Simulation summary

When the (11$\bar{2}$0) surface plane of hexagonal Cu$_2$ScN$_2$Cl (space group P$\bar{6}$m2) (4.8 Å thick film) is calculated with r²SCAN, the work function is 4.73 eV.

We ran GGA-PBEsol on the (100) surface plane of orthorhombic NbCuCs$_2$Se$_4$ (space group Fddd) (7.2 Å thick film) and found that its work function is 3.75 eV.

When a film with its surfaces parallel to the (111) planes of Ga$_2$Au (thickness ≈ 14 Å) is calculated with GGA-PBE, the work function is 4.28 eV.

When the (010) surface plane of orthorhombic In$_2$Ga$_2$Sr (space group Imm2) (9.8 Å thick film) is calculated with PBE+D4, the work function is 3.83 eV.

We ran GGA-PBE on the (11-20) surface of ZrSiC2 (space group P3m1) (8.3 Å film) and found that its work function is 3.94 eV.

We ran GGA-PBEsol on the (100) surface plane of orthorhombic Cs$_2$NF (space group Imm2) (3.7 Å thick film) (remark: doubtful) and found that its work function is 4.09 eV.

When the (11$\bar{2}$0) surface plane of rhombohedral Ti$_2$CN (space group R$\bar{3}$m) (6.0 Å thick film) is calculated with GGA-PBEsol, the work function is 3.76 eV.

We ran GGA-PBE on the (100) surface plane of monoclinic ordered Hf$_{1.5}$Ti$_{0.5}$NbN$_3$ (space group C2/m) (13.4 Å thick film) and found that its work function is 2.56 eV.